First-principles data

Crystal & System & Method & Remark & Result \\
\hline
vacuum-separated HfO2 (010) slab containing 4 cation planes and constructed from the nonpolar orthorhombic structure (space group Pbcn) & indices based on a 4.9 × 5.7 × 5.2 Å unit cell, bare surfaces & PBEsol on r²SCAN+rVV10 geometries & not checked against measurements & surface formation energy (mean of both faces) 1.42 J m⁻²; excess energy over the monoclinic bulk crystal (space group P21/c) 697.0 meV per cation; E_rel of the parent crystal (reference: bulk monoclinic P21/c) 133.1 meV per cation; absolute difference in E_vac between the top and bottom surfaces 0.00 eV \\
amorphous indium gallium zinc oxide with an atomic ratio of In:Ga:Zn = 3:1:2 & O atom (bonded to 2 In and 2 Zn; 2.78 Å from the defect) at an O vacancy holding one H (charge -1; as H on metal; the missing O was bonded to 2 In and 2 Zn; nearest metals In at 1.3 Å, In at 1.7 Å, In at 2.8 Å, Zn at 3.8 Å and Ga at 3.8 Å) & LAK on r²SCAN geometries & such values missed their lab check; a learned potential made the glass; metals trap two of the electrons, and in HSE06 such forms are almost never as stable as charge +1 & C_Q(¹⁷O) 0.74 MHz \\
Pca2_1 HfO2:(Al,Ti) with 6.25% Al and 3.12% Ti on the cation sublattice and 1.56% charge-compensating V_O on the O sublattice & zero stress, single Hf29Al2TiO63 SQS, single domain, axis 1 ∥ long axis, axis 3 ∥ P (fluorite reference) & r²SCAN & not checked against measurements & d33,f (clamped film, along c) -4.65 pm/V \\
SiO2 on the polar faces of 4H-SiC (model 3) & C dangling bond (backed by three Si, a C adatom on the hollow site) (charge -1; 0.4 Å into the amorphous SiO2 from the interface at the Si face (0001) of 4H-SiC; nearest its centre are C at 0.0 Å, Si at 1.9 Å and Si at 1.9 Å) in a stack & PBEsol on HSE06 geometries & atoms' shifts narrowly missed their lab check; one small model of the interface & defect-induced initial-state O 1s core-level shift for one atom 3.6 Å from the defect center -0.48 eV; defect-induced Si 2p XPS binding energy shift in the initial-state approximation, averaged over 3 atoms located 3.7 Å from the center of the defect -0.55 eV; defect-induced C 1s XPS binding energy shift in the initial-state approximation, averaged over 2 atoms located 3.8 Å from the center of the defect -0.59 eV \\
Pt(111) (clean surface) & reaction MoCp2H2 → C10H11Mo* + H* (by C-H scission; MoCp2H2 = bis(cyclopentadienyl)dihydridomolybdenum), simulation cell cross-section 1.07 nm² & rev-vdW-DF2//r²SCAN+rVV10 & r2SCAN+rVV10 missed its lab check on barriers; its electronic state is in doubt; the adsorbed molecule has a nearly broken bond & ΔE‡ (from the adsorbed state) 0.74 eV \\
clean InP(110) & surface P atom (bonded to In, and to 3 O of the adsorbate; 1.9 Å below the adsorbate-free surface's top heavy atom) beside reacted O3 (split into 3 × O (on In and P)), adsorbate coverage of 0.68 per nm² & r²SCAN+rVV10 & other products may be lower & P-In bond distance 2.52 angstrom; minimum P–O bond distance to the adsorbed species 1.54 angstrom; distance from P to its farthest bonded O neighbour in the adsorbate 1.58 angstrom \\
gaseous VOBr2⁺ & singlet, cation of: dibromooxovanadium & PBE0-D3(BJ)//ωB97X-D3(BJ) & - & singlet–triplet electronic energy gap (ET − ES) 0.59 eV \\
W(110) (clean surface) & reaction Hf(OtBu)4 → Hf(OtBu)3* + OtBu* (Hf(OtBu)4 = tetrakis(tert-butoxo)hafnium) at a full inhibitor layer of butanethiol (bound by BuSH → C4H9* + S* + ½ H2; 2.7 per nm²), simulation cell cross-section 1.48 nm² & r²SCAN+rVV10 & the inhibitors move aside, over an unknown barrier & Bader charge on the reacting W atom in the transition state 0.38 e; Bader charge on the reacting Hf atom in the transition state 2.59 e; Bader charge on the reacting O atom in the transition state -1.18 e \\
gaseous CoCl2(NMe3) & name: dichloro(trimethylamine)cobalt & binary-encounter-Bethe (BEB) theory on Hartree-Fock orbitals with an ωB97M-V threshold & not checked against measurements; Hartree-Fock's electronic state may differ from DFT's & k_ion (Maxwellian electrons, kBT = 2 eV) 3.9e-16 m³/s; k_ion (Maxwellian electrons, kBT = 3 eV) 3.3e-15 m³/s; k_ion (Maxwellian electrons, kBT = 5 eV) 2.3e-14 m³/s; k_ion (Maxwellian electrons, kBT = 10 eV) 1.2e-13 m³/s \\
Sc-substituted wurtzite GaN (50% cation-site substitution) & (0001) film, in-plane biaxial strain +1%, a single quasi-random Ga24Sc24N48 configuration & DFT-LDA & not checked against measurements & squared thickness-mode coupling factor k_t² 38.8 % \\
the gas-phase dissociative electron attachment e⁻ + GaMe2(acac) → GaMe(acac) + CH3⁻ & acac: acetylacetonato & r²SCAN-D4//ωB97X-D3(BJ) & not checked against measurements & 0 K thermochemical limit for the reaction 3.23 eV \\
isolated Co adatom on Ru(0001) with 25% Si in the top layer & - & r²SCAN+rVV10 & not checked against measurements; the slab's magnetism may be an artefact; the added element's arrangement is assumed & Ed (hopping, easiest direction) 0.288 eV; exchange diffusion barrier with a surface atom 0.907 eV \\
deprotonation of [Ru(NH2OH)(H2O)5]²⁺ in water to give [Ru(NH2OH)(OH)(H2O)4]⁺ and H⁺ & ligand, in any protonation state: hydroxylamine & r²SCAN-D4/SMD//B3LYP-D4 with 12 explicit outer waters & the same calculation in ωB97M-V/SMD missed its lab check; the method's mean absolute error on like measurements is 2.6 log units & dissociation constant (pKa, 25 °C) 4.7 \\
the reaction CH3CHCH* → CH3CCH* + H* on Co/Si-terminated CoSi(100) & - & r²SCAN+rVV10//rev-vdW-DF2 & not checked against measurements; the slab's lower magnetic state isn't used & energy of reaction with all species adsorbed separately 0.83 eV \\
O vacancy holding two H in amorphous In-Zn oxide (In:Zn = 1:1) & Fermi energy set to the CBM, with respect to ½O2 and ½H2 & HISS & a learned potential made the glass; not checked against measurements & formation energy spread (1σ) over sites at charge +2 0.12 eV; formation energy spread (1σ) over sites at charge 0 0.45 eV \\
reaction SiH3(NC4H8)(g) → SiH3(g) + NC4H8(g) & ligand: pyrrolidino & B2GP-PLYP-D3(BJ)//ωB97X-D3(BJ) & not checked against measurements & bond dissociation energy at 0 K 3.77 eV \\